Crystal	Space group	Method	Result
monoclinic SnCr2TlO8	C2/m, #12	r2SCAN+U	field gradient Vzz (Tl) -11.3 ×10²¹ V/m²; field gradient's asymmetry (Tl) 0.18; field gradient Vzz (Cr) 4.85 ×10²¹ V/m²; field gradient's asymmetry (Cr) 0.28; quadrupole coupling size (Cr) 17.6 MHz; highest NQR line (Cr) 8.91 MHz
orthorhombic BiBa4AsO	Cmcm, #63	r2SCAN+rVV10	field gradient Vzz (Bi) -12.7 ×10²¹ V/m²; field gradient's asymmetry (Bi) 0.80; quadrupole coupling size (Bi) 129 MHz; highest NQR line (Bi) 20.4 MHz; field gradient Vzz (As) -4.78 ×10²¹ V/m²; field gradient's asymmetry (As) 0.86
hexagonal Co3Sc2Si	P63/mmc, #194	r²SCAN	field gradient Vzz (Sc) -0.77 ×10²¹ V/m²; field gradient's asymmetry (Sc) 0.00; quadrupole coupling size (Sc) 4.12 MHz; highest NQR line (Sc) 0.882 MHz; field gradient Vzz (Co) -2.17 ×10²¹ V/m²; field gradient's asymmetry (Co) 0.34
tetragonal CoMnCaC2	I-4m2, #119	r²SCAN	field gradient Vzz (C) 1.30 ×10²¹ V/m²; field gradient's asymmetry (C) 0.98
monoclinic C14H15ClO2	P21, #4	r2SCAN+rVV10	field gradient Vzz (Cl) 34.7 ×10²¹ V/m²; field gradient's asymmetry (Cl) 0.10; quadrupole coupling size (Cl) 68.6 MHz; highest NQR line (Cl) 34.3 MHz
NiPt2Cu	P4/mmm	r²SCAN	field gradient Vzz (Ni) 2.46 ×10²¹ V/m²; field gradient's asymmetry (Ni) 0.00; quadrupole coupling size (Ni) 9.62 MHz; highest NQR line (Ni) 4.81 MHz; field gradient Vzz (Cu) -0.61 ×10²¹ V/m²; field gradient's asymmetry (Cu) 0.00
AgCdO2	C2/m	r²SCAN	field gradient Vzz (Cd) -6.09 ×10²¹ V/m²; field gradient's asymmetry (Cd) 0.42
tetragonal Co2Na5S4Br	I4mm, #107	r²SCAN	field gradient Vzz (Co) -2.79 ×10²¹ V/m²; field gradient's asymmetry (Co) 0.26; quadrupole coupling size (Co) 28.4 MHz; highest NQR line (Co) 6.04 MHz; field gradient Vzz (S) -3.19 ×10²¹ V/m²; field gradient's asymmetry (S) 0.55
monoclinic SmPrNBr3	C2/m, #12	r2SCAN+rVV10	field gradient Vzz (N) 1.92 ×10²¹ V/m²; field gradient's asymmetry (N) 0.16; quadrupole coupling size (N) 0.948 MHz; highest NQR line (N) 0.749 MHz
monoclinic TlKGeS3	C2/m, #12	r2SCAN+rVV10	field gradient Vzz (Ge) 6.97 ×10²¹ V/m²; field gradient's asymmetry (Ge) 0.97; quadrupole coupling size (Ge) 33.0 MHz; highest NQR line (Ge) 5.06 MHz
Fe(N2H4)(PO4)	Pccn	r²SCAN	field gradient Vzz (Fe) 3.01 ×10²¹ V/m²; field gradient's asymmetry (Fe) 0.54; field gradient Vzz (P) -0.25 ×10²¹ V/m²; field gradient's asymmetry (P) 0.35; field gradient Vzz (N) 8.91 ×10²¹ V/m²; field gradient's asymmetry (N) 0.86
hexagonal Ga6Zr2Y	P6/mmm, #191	r²SCAN	field gradient Vzz (Ga) -1.14 ×10²¹ V/m²; field gradient's asymmetry (Ga) 0.61; quadrupole coupling size (Ga) 4.70 MHz; highest NQR line (Ga) 2.49 MHz
monoclinic K6H2I3Br	C2/m, #12	r2SCAN+rVV10	field gradient Vzz (H) -0.017 ×10²¹ V/m²; field gradient's asymmetry (H) 0.41; quadrupole coupling size (H) 0.0012 MHz; highest NQR line (H) 0.001 MHz; field gradient Vzz (Br) -4.30 ×10²¹ V/m²; field gradient's asymmetry (Br) 0.01
tetragonal In2Y9La	P4/mmm, #123	r²SCAN	field gradient Vzz (La) 4.53 ×10²¹ V/m²; field gradient's asymmetry (La) 0.00; quadrupole coupling size (La) 22.5 MHz; highest NQR line (La) 4.83 MHz; field gradient Vzz (In) 1.53 ×10²¹ V/m²; field gradient's asymmetry (In) 0.00
tetragonal Co4Ti5Mg	P4/mmm, #123	r²SCAN	field gradient Vzz (Mg) -0.28 ×10²¹ V/m²; field gradient's asymmetry (Mg) 0.00; quadrupole coupling size (Mg) 1.35 MHz; highest NQR line (Mg) 0.405 MHz
CsCuBrF2	Cmcm	r2SCAN+U	field gradient Vzz (F) 12.1 ×10²¹ V/m²; field gradient's asymmetry (F) 0.01